Simulation summary

Formula & Case & Theory & Remark & ⁷¹Ga quadrupole coupling constant (C_Q) [MHz] & Quadrupole asymmetry parameter η \\
\hline
amorphous Ga-Zn oxide (Ga:Zn = 5:1) & Ga atom (neighbours O at 1.81, 1.83, 1.90 and 1.93 Å; nearest metal Ga at 2.74 Å; 2.48 Å from the defect) at interstitial H (charge +1; as a hydroxyl; nearest metals Ga at 2.5 Å, Ga at 2.5 Å, Ga at 2.8 Å, Zn at 3.1 Å and Zn at 3.3 Å) & r2SCAN & such values missed their lab check; a learned potential made the glass & -28.3 & 0.62 \\